Calculated properties

| formula | system | theory | remark | result |
|---|---|---|---|---|
| a 3-atom Cu cluster on α-cristobalite SiO2(101) with 4.9 Si-CH3 per nm² | unreacted with the surface | DFT-PBEsol | the same calculation in r2SCAN+rVV10 missed its lab check; the flat form isn't level | energy of the heaped or upright form less the flat-lying form -0.20 eV |
| H-covered Ge(001)-2×1, strained by +1.5% in its plane | reaction H* + H* → H2(g) (recombinative desorption; both atoms leave one Ge atom) with both atoms from the first of two neighbouring top atoms that aren't dimerised (GeH-H and GeH-H), 2.64 nm² cell | RPBE//r2SCAN+rVV10 | not checked against measurements | reaction energy including product desorption 0.46 eV; energy of reaction to the adsorbed products (desorption not included) 0.79 eV |
| gaseous MoCp2(OH) | name: bis(cyclopentadienyl)(hydroxo)molybdenum | r2SCAN-D4//ωB97X-D3(BJ) | not checked against measurements | ionisation energy (vertical) 5.71 eV; adiabatic IE 5.61 eV; electron affinity (adiabatic) 0.70 eV; anion vertical electron detachment energy (VEDE) 0.95 eV |
| elementary step Rh(CH2CHCH2)2(CH2CHCH)* + * → Rh(CH2CHCH2)2* + CH2CHCH* on Rh(211) | - | RPBE//rev-vdW-DF2 | this method puts whole depositions too far uphill | ΔE of reaction with adsorbates at infinite separation -0.57 eV |
| the gas-phase dissociation GeCl2(OtBu) → GeCl(OtBu) + Cl | - | B2GP-PLYP-D3(BJ)//ωB97X-D3(BJ) | not checked against measurements | ΔE_diss(0 K) 1.86 eV |
| Si3Ge (P-4m2) with N on 4.17% of the Si sites (1.5×10²¹ cm⁻³) | ordered alloy, periodic array of neutral dopants, site beside 4 Si, at the undoped r2SCAN lattice, site symmetry m, no spin-orbit coupling | HSE06 on r2SCAN geometries | not checked against measurements; another form is close in energy, and other methods may prefer it; other states lie between the host-like edges | theoretical doping-induced band gap change between the host-like band edges 0.073 eV; theoretical Eg between filled and empty bands (doped supercell, sampled k-points) 0.624 eV |
| amorphous WO3 with 4.1 OH per nm² (a model of tungsten's native oxide), carrying the product of Mo(CO)6 → Mo(CO)5* + CO | reaction Mo(CO)5* + H2 → Mo(CO)4(H2)* + CO, 1.46 nm² cell | optB88-vdW//r2SCAN+rVV10 | not checked against measurements; one patch of a glass that a learned potential made; the ligand could probably leave far faster unaided; the precursor's own reaction is doubtful; the reference surface relaxed to a lower form; the saddle may be that of another motion | TS energy relative to separated reactants 1.12 eV |
| wurtzite gallium(III) nitride | Ga vacancy neighboring a F atom occupying a N lattice site, charge +1, spin 1, about Cs symmetry, nucleus: F with 3 Ga at 2.08 to 2.11 Å, part of the defect, 3.6 Å from the atom with the most spin | hybrid DFT (HSE06) | the ground state is unsure; in a test radical the isotropic part was over 25% off the all-electron value | ¹⁹F isotropic hyperfine interaction A_iso -5.55 MHz; b(¹⁹F) in A∥ = a + 2b 1.11 MHz |
| Ti(OMe)4 adsorbed on hydroxylated anatase TiO2(001), with 4.7 terminal OH per nm² | intact molecule, surface coverage 0.78 nm^-2 | r2SCAN+rVV10 | the real surface's reconstruction is left out | shortest O-Ti bond length between adsorbate and surface 2.02 angstrom; shortest Ti-O bond length between adsorbate and surface 1.96 angstrom; largest change in titanium-oxygen bond length on adsorption 0.173 angstrom; largest change in carbon-oxygen bond length on adsorption 0.026 angstrom |
| clean Ru(0001) surface | reaction [C6H6N]* + Ru(PhEt)(Et-chd) → [C6H6N]Ru(PhEt)* + Et-chd (Ru(PhEt)(Et-chd) = (1-ethyl-1,4-cyclohexadiene)(ethylbenzene)ruthenium) at a full inhibitor layer of aniline (bound by aniline → C6H6N* + ½ H2; 1.9 per nm²), lateral cell area 1.57 nm², under 10 Pa of gas | transition-state theory on rev-vdW-DF2//r2SCAN+rVV10 | not checked against measurements; from a constrained structure, not a true saddle; the true top may be higher; with estimated vibrations | Arrhenius activation energy of the reaction from the adsorbed state at 250 °C 1.57 eV; log k (base 10, k in s⁻¹) for the surface reaction from the adsorbed state at 250 °C -0.1; log10 of the reaction probability per impingement at T = 250 °C -11.2 |
| O vacancy in the vicinity of the a-InGaZnO4/a-Al2O3 interface | 2.4 Å into the amorphous InGaZnO4 from interface 1, total charge +1, reaction: H in the O vacancy → the vacancy + H on a nearby anion | hybrid DFT (HSE06) | one path at one site in one model; the reactants have a lower arrangement; not checked against measurements | forward reaction barrier 1.33 eV |
| lone Ir adatom on an W-doped Ir(111) surface (1/4 of top-layer sites substituted) | - | r2SCAN+rVV10 | this method missed its lab check on metal adatoms; the program warned about an electronic state; the added element's arrangement is assumed | adatom adsorption energy, E_ads = E(slab+atom) − E(slab) − E(atom) -6.207 eV |